Formula; Space group; System; Method; Work function [eV]
Ge2 Mo1 Si4 W2; #107; (110)-oriented surface, 9.1 Å thick film; rMS-RPBEl; 4.14